DFT results

We ran r2SCAN on CsY4Ni3C9 (Pmn21) and found that its net magnetic moment is 0.00 μB/atom.
We ran PBEsol on cubic Ir6Er2B (Fm-3m, no. 225) (remark: 4f moments left out) and found that its net magnetic moment is 0.00 μB/atom.
We ran r2SCAN on orthorhombic YKC3 (Pmmn, no. 59) and found that its net magnetic moment is 0.00 μB/atom.
We ran r2SCAN on Pa2HfSiN2 (P63/mmc) and found that its net magnetic moment is 0.00 μB/atom.
We ran r2SCAN on zinc-blende boron nitride and found that its net magnetic moment is 0.00 μB/atom.
When Cd2In3Sn3O12 (R3) is calculated with r2SCAN, the net magnetic moment is 0.00 μB/atom.
We ran r2SCAN on tetragonal Ga2ZnGeP4 (I-42m, no. 121) and found that its net magnetic moment is 0.00 μB/atom.
When orthorhombic Ta2N3Cl (Fmmm, no. 69) is calculated with r2SCAN, the net magnetic moment is 0.00 μB/atom.
When tetragonal Ti2Zr2ZnCa3O12 (P42, no. 77) is calculated with r2SCAN, the net magnetic moment is 0.00 μB/atom.
We ran r2SCAN on D023 hafnium trialuminide and found that its net magnetic moment is 0.00 μB/atom.
We ran r2SCAN on monoclinic AlNa2Si3ON5 (Pc, no. 7) and found that its net magnetic moment is 0.00 μB/atom.
When orthorhombic Ga2BeGeN4 (Pmn21, no. 31) is calculated with r²SCAN+rVV10, the net magnetic moment is 0.00 μB/atom.
We ran r2SCAN on tetragonal SnGa2ZnP4 (P-42m, no. 111) and found that its net magnetic moment is 0.00 μB/atom.
We ran r2SCAN on hexagonal GaTa2ZrC2 (P63/mmc, no. 194) and found that its net magnetic moment is 0.00 μB/atom.
When cubic TaHf3O (Pm-3m, no. 221) is calculated with r2SCAN, the net magnetic moment is 0.00 μB/atom.
We ran r2SCAN on hexagonal Be4PtIr (P6222, no. 180) and found that its net magnetic moment is 0.00 μB/atom.